DFT (PBEsol) gives Ga substituting for Ta in wolframite-type ScTaO4 (space group P2/c) (1 in 4) a net spin magnetic moment per cell of 2 μB and a maximum atom-resolved spin moment of 0.459 μB. DFT (LDA) predicts that Ta_Ni in L12 Ni3Fe (substituted fraction x = 1/24) (remark: doubtful) has a net spin magnetic moment per cell of 33.91 μB. DFT (PBEsol) predicts that N substituting for O (next to 2 Hf and 1 Sn) in HfSnO4 (space group Pmn21) (6.25% N) has a net spin magnetic moment per cell of 0.998 μB and a maximum atom-resolved spin moment of 0.532 μB. DFT (r2SCAN) predicts that V_Cd^0 (site 1 of 2) in monoclinic MgCd2Zn3Te6 (space group Cm, #8) (36 atoms/cell) (remark: doubtful: the moment doesn't fit the electron count, so bands are partly filled on this k-mesh) has a net spin magnetic moment per cell of 1.241 μB and a maximum atom-resolved spin moment of 0.155 μB. DFT (LDA) gives V_Ga^0 (site 3 of 4) in monoclinic InGa4NAs4 (space group Cm, #8) (30 atoms/cell) (remark: doubtful) a net spin magnetic moment per cell of 0.409 μB and a maximum atom-resolved spin moment of 0.079 μB. r²SCAN-L gives Bi_Si in cubic SiN2 (space group Pa-3, #205) (substituted fraction x = 1/16) a net spin magnetic moment per cell of 1 μB and a maximum atom-resolved spin moment of 0.196 μB. DFT (PBEsol) gives Sc substituting for Zr in Cs2ZrO3 (space group Cmcm) (1 in 6) a net spin magnetic moment per cell of 1 μB and a maximum atom-resolved spin moment of 0.262 μB. DFT (PBEsol) gives V_Rb^0 in trigonal Rb2LiTiCl6 (space group P-3m1, #164) (30 atoms/cell) a net spin magnetic moment per cell of 2 μB and a maximum atom-resolved spin moment of 0.559 μB. r²SCAN+rVV10 gives Co_Ca in davemaoite (CaSiO3) (space group Pm-3m, #221) (doped with 12.5% cobalt) a net spin magnetic moment per cell of 3 μB. AM05 gives In substituting for Sn in VPd9Sn2 (space group P4/mmm) (1 in 4) (remark: doubtful) a net spin magnetic moment per cell of 1.272 μB. rVV10 gives V_Al^0 (site 3 of 4) in trigonal GaAlTeSe (space group P3m1, #156) (48 atoms/cell) (remark: doubtful) a net spin magnetic moment per cell of 0.374 μB and a maximum atom-resolved spin moment of 0.026 μB. DFT (PBEsol) predicts that V_Ba^0 (15-fold site) in monoclinic Ba2YB2O6Cl (space group P2_1/m, #11) (48 atoms/cell) has a net spin magnetic moment per cell of 0.005 μB and a maximum atom-resolved spin moment of 0.213 μB. r²SCAN+rVV10 gives As substituting for S (site 4 of 4) in In3GaSe2S2 (space group P3m1) (1 in 12) (remark: doubtful: the moment doesn't fit the electron count, so bands are partly filled on this k-mesh) a net spin magnetic moment per cell of 0.556 μB and a maximum atom-resolved spin moment of 0.131 μB. PBEsol+U gives As_O in monoclinic VOF2 (space group P2_1/c, #14) (substituted fraction x = 1/8) a net spin magnetic moment per cell of 11 μB and a maximum atom-resolved spin moment of 1.946 μB. DFT (r2SCAN) predicts that Na_Mg in monoclinic MgWO4 (substituted fraction x = 1/4) has a net spin magnetic moment per cell of 1 μB and a maximum atom-resolved spin moment of 0.412 μB. TASK gives Na substituting for Mg (site 2 of 4) in Mg4Cd4Se5Te3 (space group Pm) (1 in 8) (remark: doubtful) a net spin magnetic moment per cell of 0.112 μB and a maximum atom-resolved spin moment of 0.039 μB.